formula & space group & case & theory & remark & result \\
\hline
Rb2TeS & P3 & Bi substituting for Te (site 3 of 3), 1 in 9 & DFT (LDA) & - & calculated largest spacing between adjacent energy levels near the Fermi level 0.290 eV; calculated electronic gap between occupied and empty levels 0.000 eV \\
TaWSe4 & Pmmn & free-standing 2D crystal, 2 ML & DFT (LDA) & - & electron work function 5.61 eV \\
γ-InSe & R3m & sheet, 2 layers & PBE+D3(BJ) & - & cleaving energy 0.31 J/m² \\
InGaSe2 & P-3m1 & - & PBE+D3(BJ) & without LO-TO splitting & maximum zone-center phonon frequency (no LO-TO splitting) 264 cm-1 \\
CdZnS2 & R3m & (11-20) face, thickness t = 6.0 Å & PBEsol+D3(BJ) & - & valence band maximum below the vacuum level 5.99 eV \\
InGaAlP3 & Imm2 & (010) face, thickness t = 4.0 Å & DFT-PBEsol & - & electron affinity χ 3.91 eV \\
Ge4Si3C3 & Cm & - & DFT-PBEsol & - & DOS near EF (about ±0.4 eV) 0.191 states/eV per atom \\
Si2SeS3 & C2 & - & SevenNet-l3i5+D3(BJ) (machine-learned potential) & - & shear modulus (VRH average) 18.69 GPa; modulus of elasticity (Hill average) 45.87 GPa; highest phonon frequency at q = 0 for the cell used in the calculation 513.6 cm-1; mixing enthalpy with respect to I-42d SiS2 and I-42d SiSe2 5.303 meV atom⁻¹; ν (Hill average) 0.227; polycrystalline P-wave velocity 4.286 km s⁻¹ \\